GGA-PBEsol run on rhombohedral Sc3S2 (R-3m), -4.5% biaxial strain in the (10-10) plane finished: average DOS within approximately ±0.2 eV of the Fermi level = 0.832 states/eV per atom, strain energy = 40.95 meV atom⁻¹, average in-plane stress (σxx + σyy)/2 (tensile > 0) = -7.539 GPa